Computed values

RPBE//r²SCAN+rVV10 predicts that the reaction O-H* + SiMe3(NMe2) → O-SiMe3* + HNMe2 (first ligand exchange) on GaAs(110) surface terminated by one OH per top-layer Ga and one H per top-layer As (surface supercell of 1.35 nm²) (remark: not checked against measurements) has an adsorption energy of the reactant before it reacts (negative values mean binding) of 0.21 eV, an overall reaction energy, from separated reactants to separated products of -0.52 eV, a reaction energy excluding product desorption (separated reactants to adsorbed products) of -0.32 eV and a desorption energy of the gaseous product of -0.19 eV. ωB97M-V//r²SCAN+rVV10 with a CCSD(T) cluster correction predicts that the etch step (*N)2Si(OH)2 + H2O(g) → (*N)Si(OH)3 + *NH (H2O breaking the Si-N back bond; once the site has reacted with 1 H2O; the site also has a dative bond to *NH2) on β-Si3N4(0001) terminated with 6.0 NH2/nm² and 6.0 NH/nm² (cell area 1.50 nm²) (remark: not checked against measurements) has a ΔE_ads before reaction (negative if bound) of -0.55 eV. HSE06-D3(BJ)//r²SCAN+rVV10 predicts that the reaction Ge-H* + TiCl4 → Ge-TiCl3* + HCl (ligand exchange on a hydrogen-ended surface) on Ge(100)-(2×1)-H with singly H-terminated dimer atoms (surface supercell of 1.28 nm²) (remark: not checked against measurements) has an adsorption energy of the reactant before it reacts (negative values mean binding) of -0.64 eV, an overall reaction energy, from separated reactants to separated products of 0.49 eV, a reaction energy excluding product desorption (separated reactants to adsorbed products) of 0.28 eV and a desorption energy of the gaseous product of 0.20 eV. rev-vdW-DF2//r²SCAN+rVV10 predicts that the ligand transfer F* + SiCl4 → Cl* + SiFCl3, which hands Cl to a top Si atom (originally bonded to 3 O and 1 F) on a-SiO2 with 4.1 F/nm² (cell area 1.45 nm²) (remark: not checked against measurements; one patch of a glass that a learned potential made) has a ΔE_ads before reaction (negative if bound) of -0.45 eV, a net reaction energy including product desorption, relative to the separated reactants of 0.04 eV, an E(adsorbed products) − E(separated reactants) of 0.09 eV and a product desorption energy of -0.05 eV. r²SCAN+rVV10 predicts that the etch step *HfCl + HCl(g) → *HfCl-Cl + H (on 1 O) (HCl splitting its H-Cl bond; once the site has reacted with 1 HCl) on pristine monoclinic HfO2(001) (cell area 1.06 nm²) (remark: not checked against measurements; the surface is metastable, as it has a lower form) has a ΔE_ads before reaction (negative if bound) of -0.30 eV and a ΔE_rxn (separated reactants → product) of -1.12 eV. HSE06-D3(BJ)//r²SCAN+rVV10 predicts that the reaction GeH3CH3(g) → GeH2CH3* + H* (dissociative adsorption) at two neighbouring rebonded atoms at a step's foot (bare Si and bare Si) on otherwise H-terminated Si(001)-(2×1) with rebonded SB steps (surface supercell of 4.73 nm²) (remark: not checked against measurements) has an adsorption energy of the reactant before it reacts (negative values mean binding) of -0.53 eV and a reaction energy ΔE, separated reactants → product of -2.82 eV. r²SCAN+rVV10 gives the reaction SiMe3(NMe2) → SiMe3* + NMe2* (dissociative adsorption) on bare Pt(111) (1.07 nm² cell) (remark: not checked against measurements; its electronic state is in doubt) an adsorption energy of the reactant before it reacts (negative values mean binding) of -1.55 eV, a reaction energy ΔE, separated reactants → product of -1.37 eV and an energy change from the separated reactants to the product, at the best site located of -1.86 eV. ωB97M-V//r²SCAN+rVV10 predicts that the etch step (*Ge)(*Si)SiCl2 + Cl2(g) → (*Si)SiCl3 + *GeCl (Cl2 breaking the Si-Ge back bond; once the site has reacted with 1 Cl2) on Si0.5Ge0.5(100)-(2×1), with one Cl on each dimer atom (1.22 nm² cell) (remark: not checked against measurements; includes the strain of a crowded layer; one random arrangement of the alloy) has a ΔE_ads before reaction (negative if bound) of -0.20 eV and a ΔE_rxn (separated reactants → product) of -2.01 eV. RPBE//r²SCAN+rVV10 gives the ligand transfer F* + SiCl4 → Cl* + SiFCl3, which hands Cl to a top Sn atom (originally bonded to 6 F) on SnF4(001) (1.65 nm² cell) (remark: not checked against measurements) a ΔE_ads before reaction (negative if bound) of 0.42 eV, a net reaction energy including product desorption, relative to the separated reactants of -0.67 eV, an E(adsorbed products) − E(separated reactants) of -0.38 eV and a product desorption energy of -0.29 eV. HSE06-D3(BJ)//r²SCAN+rVV10 gives the reaction AsH3(g) + H* → AsH2* + H2(g) (exchange with a surface group; the molecule's H atom bonds to the surface group's H atom, and the rest of the molecule stays on the surface) at a surface P atom on H-covered 2×2 GaP(001) surface (one hydrogen atom per dimer, 1.18 nm² surface cell) (remark: not checked against measurements) an adsorption energy of the reactant before it reacts (negative values mean binding) of -0.41 eV, an overall reaction energy, from separated reactants to separated products of 0.35 eV, a reaction energy excluding product desorption (separated reactants to adsorbed products) of 0.27 eV and a desorption energy of the gaseous product of 0.08 eV. rev-vdW-DF2//r²SCAN+rVV10 predicts that the reaction AsH3(g) + CH3* → AsH2* + CH4(g) (exchange with a surface group; the molecule's H atom bonds to the surface group's C atom, and the rest of the molecule stays on the surface) at a surface In atom on otherwise clean InP(001)-2×4 with mixed dimers (a neighbouring P bears H, 2.77 nm² cell) (remark: not checked against measurements) has an adsorption energy of the reactant before it reacts (negative values mean binding) of -0.23 eV, an overall reaction energy, from separated reactants to separated products of -1.03 eV, a reaction energy excluding product desorption (separated reactants to adsorbed products) of -1.11 eV and a desorption energy of the gaseous product of 0.08 eV. HSE06-D3(BJ)//r²SCAN+rVV10 predicts that the reaction GeH4(g) → GeH3* + H* (dissociative adsorption; GeH3 goes to the Ga rest atom and H to the Ga adatom) at an adatom and the nearest rest atom (bare Ga and bare Ga) on GaN (0001) surface, 2×2, Ga adatoms, otherwise adsorbate-free (surface supercell of 1.05 nm²) (remark: not checked against measurements) has an adsorption energy of the reactant before it reacts (negative values mean binding) of -0.67 eV and a reaction energy ΔE, separated reactants → product of -1.88 eV.